Calculated properties

## Y4Ni4Ga (C2/m)
r²SCAN results
ρ: 6.349 g cm⁻³
average nearest-neighbor distance: 2.633 Å
a-axis length: 9.911 Å
lattice parameter b: 4.055 Å
cell parameter along the c axis: 9.065 Å
∠(a, c) of the conventional cell: 108.6 °

## ordered MgS0.25Te0.75 (P3m1)
GGA-PBEsol results
ρ: 3.501 g cm⁻³
average nearest-neighbor distance: 2.647 Å
a-axis length: 4.422 Å
cell parameter along the c axis: 14.35 Å
average of the 4 shortest interatomic distances from the Mg site: 2.708 Å